Simulation summary

Task: estimate the HSE06 result for As_Ga-O_As in gallium monoarsenide (GaAs) (charge 0, spin 1/2, about C3v symmetry, nucleus: As with 4 Ga at 2.45 to 2.51 Å, 4.54 Å from the atom with the most spin, mean of 6 alike) (remark: this charge is never the stable one; the cell is far too small for this state).
Answer: quadrupole coupling eQVzz/h of ⁷⁵As -27.4 MHz, field-gradient asymmetry η 0.78, net spin on the atom (in its Voronoi cell) 0.014 electrons, net s spin on the atom (in its PAW sphere) 0.003 electrons, net p spin on the atom (in its PAW sphere) 0.002 electrons and net d spin on the atom (in its PAW sphere) 0.001 electrons

Q: What does r2SCAN give for Ca_Al-N_O in corundum (aluminum(III) oxide) (charge 0, C1 symmetry, atom: the defect's N, with 1 O, 3 Al and 1 Ca as neighbours)?
A: The on-site force constant (stiffest axis, with all other atoms held) is 30.2 eV/Å², the on-site force constant (middle axis, with all other atoms held) is 23.7 eV/Å² and the on-site force constant (softest axis, with all other atoms held) is 22.1 eV/Å².

Q: What does r2SCAN with semicore states give for an O atom (bonded to 4 In at 2.11 to 2.24 Å) (the lower in coupling of 2 such) in amorphous InZnO_x (In/Zn = 2/1) (defect-free, quenched sample 7) (remark: such values missed their lab check; a learned potential made the glass)?
A: The quadrupole coupling C_Q of ¹⁷O is 1.51 MHz.

Q: What does r2SCAN give for a Ga atom (bonded to 4 O; 3.84 Å from the defect) at an O vacancy holding one H (charge +1; as H on metal; the missing O was bonded to 2 In and 1 Ga; nearest metals Ga at 1.9 Å, In at 2.3 Å, In at 2.3 Å, Zn at 3.0 Å and In at 3.7 Å) in amorphous 1:2:1 indium-gallium-zinc oxide (remark: not checked against measurements; a learned potential made the glass; without the cell's charged background, about 0.2 eV higher per unit of positive charge; with the core hole its sign may differ)?
A: The initial-state Ga 1s binding-energy shift (relative to its element's mean in the defect-free film) is 0.25 eV and the initial-state Ga 1s binding-energy shift (relative to the same atom without the defect) is 0.20 eV.